Computed values

We ran PET-OMat-S (machine-learned potential) on orthorhombic TaRe in Cmmm (-0.5% uniaxial deformation along [010]) and found that its lowest optical phonon frequency at Γ (imaginary shown as negative) is 130.7 cm⁻¹.
We ran DFT (PBEsol) on trigonal TiMoSeS in P3m1 (-1.5% uniaxial deformation along [11-20]) and found that its unit-cell edge length a is 3.257 Å, its lattice parameter c is 6.626 Å, its density is 7.019 g cm⁻³, its mean NN distance is 2.453 Å, its smallest first-neighbour distance of molybdenum is 2.435 Å and its longest center-to-vertex distance in the Mo coordination polyhedron is 2.606 Å.
When Rh2NiAgAl12 in I4/mmm (at 2 GPa) is calculated with DFT (PBEsol), the volume change is -1.699 %.
We ran DFT (PBEsol) on tetragonal CrN in I4/mmm (+2.4% (001) biaxial strain, out-of-plane dimension fixed) and found that its maximum local spin moment is 2.203 μB. In experiments on unstrained CrN (NaCl type), the ordered moment is 2.4 μB (for Cr, low temperature, neutron diffraction).